DFT results

According to PBEsol+SOC, tetragonal Ru2LuB2 [I4/mmm] has a density of states within about 0.2 eV of the Fermi energy of 0.602 states/eV per atom.
At the TASK level, tetragonal IrCrTa2 [P4/mmm] (pressurized to 8 GPa) shows a density of states within about 0.2 eV of the Fermi energy of 0.589 states/eV per atom and a Fermi velocity averaged over the Fermi surface of 4.279 10⁵ m/s.
At the HSE06 level, hexagonal Ba2Zn2SiIn [P-6m2] shows a density of states within about 0.2 eV of the Fermi energy of 0.376 states/eV per atom.
According to r²SCAN+rVV10, PbGe3Si [Imm2] (on the lattice of SnGe3Si) has a density of states within about 0.2 eV of the Fermi energy of 0.048 states/eV per atom.
At the HSE06 level, orthorhombic ordered Ge1.5Sn1.5C [Pmm2] shows a density of states within about 0.2 eV of the Fermi energy of 0.166 states/eV per atom.
According to r²SCAN+D3(BJ)-ATM, Cu2In [Cmcm] (+0.5% biaxial strain in the (001) plane) has a density of states within about 0.2 eV of the Fermi energy of 0.267 states/eV per atom, a strain energy per atom of 0.246 meV/atom and a mean biaxial stress (tension positive) of 0.482 GPa.
At the PBEsol+SOC level, hexagonal Mn3N [P6_322] (remark: not the ground state) shows a density of states within about 0.2 eV of the Fermi energy of 0.975 states/eV per atom, a highest spin moment of any atom of 2.573 μB and a magnitude of the largest atomic orbital magnetic moment of 0.014 μB.
According to OFR2, cubic SnCoFeCr [F-43m] (remark: doubtful: the cells may be in different spin or electronic states, so their differences needn't come from the stated change) has a density of states within about 0.2 eV of the Fermi energy of 1.155 states/eV per atom, a Fermi velocity averaged over the Fermi surface of 2.339 10⁵ m/s, a spin polarization near the Fermi level of -39.85 % and a highest spin moment of any atom of 2.826 μB.
According to PBEsol, D1a Ni4W (-2.4% strain applied along the [110] axis) has a density of states within about 0.2 eV of the Fermi energy of 0.944 states/eV per atom, a strain energy per atom of 5.212 meV/atom and a uniaxial tensile stress (negative in compression) of -5.929 GPa.
At the r2SCAN level, orthorhombic Pt3NbTa [Cmcm] (remark: doubtful) shows a density of states within about 0.2 eV of the Fermi energy of 0.570 states/eV per atom.
At the HSE06 level, tetragonal GaPdBaSi2 [I4mm] shows a density of states within about 0.2 eV of the Fermi energy of 0.274 states/eV per atom, a GH of 39.37 GPa, a polycrystalline Young's modulus (Hill) of 100.4 GPa, an elastic stiffness constant C11 of 126.7 GPa, an elastic stiffness constant C12 of 49.28 GPa and an elastic stiffness constant C13 of 50.73 GPa.
According to HSE06, In4BPSb4 [R3m] has a density of states within about 0.2 eV of the Fermi energy of 0.096 states/eV per atom.